Formula & Space group & System & Functional & Result \\
\hline
bixbyite In$_{2}$O$_{3}$ & Ia$\bar{3}$, #206 & H$_{\mathrm{i}}$–Va$_{\mathrm{In}}$ pair, charge state -2, C1 symmetry & DFT-r2SCAN & bond length H-O (at the defect) 0.989 Å; distance H···O (to the nearest acceptor that the defect's H faces) 1.927 Å; net spin moment 0 μB \\
HfZrO$_{4}$ & Pc, #7 & H$_{\mathrm{i}}$ defect, polar orthorhombic phase, alternating Hf and Zr (001) layers, charge state +1, C1 symmetry & HSE06 at r²SCAN's lattice & bond length H-O (at the defect) 0.970 Å; distance H···O (to the nearest acceptor that the defect's H faces) 1.992 Å \\